Simulation summary

According to DFT (r2SCAN), a (10-10) slab of Pd2Te3 in P-3m1 (3.5 Å film) has a work function of 4.72 eV.
At the DFT-PBEsol level, a (10-10) slab of Ti3Zr3Ge2Si in P-62m (6.1 Å film) shows a work function of 3.67 eV.
According to DFT (r2SCAN), a (110) slab of InNiY2 (about 7 Å thick (on the ordered crystal's own axes)) has a work function of 3.47 eV.
According to hybrid DFT (HSE06), the (10-10) surface of Hf2Pd3In in P-3m1 (12.0 Å film) has a work function of 4.14 eV.